Calculated properties

Within HSE06+SOC, holes in YTeO₆N (Cmce) is found to have a highest power factor normalised by the relaxation time at 600 K of 9.3 ×10¹⁰ W/(m K² s) and a highest power factor normalised by the relaxation time at 900 K of 10 ×10¹⁰ W/(m K² s). P4mm PbTiO3(100) on R-3m Bi2GeTe4(0001) was studied in r2SCAN+rVV10 with HSE06 band edges (remark: this method missed its lab check), where its Ec(film) - Ec(substrate) equals 1.97 eV. Sn₃As₂Te₂S₄ (R3̄m) was studied in HSE06+SOC, where its intrinsic σ/τ along c at room temperature equals 0.043 ×10¹⁸ per Ω m s, its intrinsic σ/τ along c at 600 K equals 0.47 ×10¹⁸ per Ω m s and its intrinsic σ/τ along c at 900 K equals 1.4 ×10¹⁸ per Ω m s. Zn₇AuAg₂ (Cm) was studied in r²SCAN, where its Au-site Vzz equals 11.1 ×10²¹ V/m², its gold electric field gradient (EFG) asymmetry parameter equals 0.38, its Au NQCC (absolute value) equals 147 MHz and its highest ν_NQR(Au) equals 75.3 MHz. Within r2SCAN+SOC, Zn₃ScP₃ (P6₃/mmc) (remark: The undoped crystal's own electrons and holes change the coefficient by 10 μV/K or more up to 10¹⁹ per cm³ at 600 K and up to 10²⁰ at 900 K, and the second set's often at heavier doping and lower temperature too. Those values hang on the gap, and on giving electrons and holes the same relaxation time. r2SCAN usually makes a gap too narrow) is found to have an intrinsic a-axis thermopower at room temperature of 54 μV/K, an intrinsic a-axis thermopower at 600 K of 6 μV/K, an intrinsic a-axis thermopower at 900 K of -12 μV/K and an intrinsic c-axis thermopower at room temperature of 397 μV/K. ErPbNaCl₆ (P3̄1c) was studied in r2SCAN+rVV10 (remark: 4f levels left out), where its calculated electronic band gap Eg with SOC included equals 3.56 eV and its calculated lowest direct energy gap with spin–orbit effects equals 3.65 eV. Within r2SCAN+U, FePbKOF₆ (P2₁/m) is found to have a VB1–VB2 splitting in the spin channel of the VBM of 0.01 eV. Within r²SCAN, ordered BeTe₀.₅S₀.₅ (I4̄2d) is found to have a maximum n³r/ε with ε along the applied field of 0.79 pm/V. Within r²SCAN, ZnAuCu₂ (P4/mmm) is found to have an Au NQCC (absolute value) of 89.4 MHz and a highest ν_NQR(Au) of 44.7 MHz. Within HSE06+SOC, negative charge carriers (e⁻) in zinc sulfide (P3m1) is found to have an absolute Seebeck coefficient S(T = 600 K) at doping level N = 1e+18 cm⁻³ of -378 μV/K, an absolute Seebeck coefficient S(T = 600 K) at doping level N = 1e+19 cm⁻³ of -191 μV/K and an absolute Seebeck coefficient S(T = 600 K) at doping level N = 1e+20 cm⁻³ of -59 μV/K. Within r2SCAN+SOC, GaNiFe₂ (P4/mmm) is found to have a magnetic anisotropy energy density of 0.57 MJ/m³, an E_MAE of 0.085 meV per magnetic atom, a μ₀H_a of 1.1 T, a hardness parameter κ of 0.62 and a BH_max limit of 374 kJ/m³. A C-on-N antisite defect (CN) in Al₅C₃N (P6₃/mmc) (at the chemical potential limit most favorable to the defect) was studied in r2SCAN with HSE06 band edges (remark: further charges may be stable), where its defect formation energy at the valence band maximum (q = 0) equals 1.45 eV and its defect formation energy at the valence band maximum (q = -1) equals 1.84 eV. Interstitial Si in thortveitite (Sc2Si2O7) (C2/m) was studied in r2SCAN with HSE06 band edges (remark: further charges may be stable), where its E_ZPL (electron capture, initial charge +3) equals 3.53 eV, its reorganisation energy λ for electron capture by a centre of charge +3 equals 1.75 eV, its average phonon energy ⟨ħω⟩ for electron trapping at a defect of charge +3 equals 55 meV, its classical barrier height Eb for radiationless electron capture at defect charge +3 equals 0.45 eV, its luminescence band maximum for radiative capture of an electron by the defect with charge +3 equals 1.77 eV and its free-to-bound emission linewidth at room temperature (electron capture in charge state +3) equals 0.82 eV. Within r²SCAN, InPt₅Ni₂La₂ (P4/mbm) is found to have a La-site Vzz of -0.83 ×10²¹ V/m², a lanthanum electric field gradient (EFG) asymmetry parameter of 0.47, a La NQCC (absolute value) of 4.15 MHz and a highest ν_NQR(La) of 0.870 MHz. Within r2SCAN with HSE06 band edges, Cr on the Ge site (CrGe) in alpha-quartz germanium dioxide (P3₁21) (at the chemical potential limit most favorable to the defect) is found to have a formation energy ΔEf with the Fermi level at the center of the bandgap of 1.10 eV. Ir₂BiO₆ (P3̄1m) was studied in r²SCAN, where its Ir NQCC (absolute value) equals 132 MHz and its highest ν_NQR(Ir) equals 66.0 MHz.